Calculated properties

| Compound | Case | Method | Distance from the Co atom to its nearest neighbour, Se (charge +1) [Å] | Distance from the Co atom to its nearest neighbour, Se (charge 0) [Å] |
|---|---|---|---|---|
| 2H-MoSe2 | interstitial Co atom | r2SCAN+rVV10 | 2.25 | 2.22 |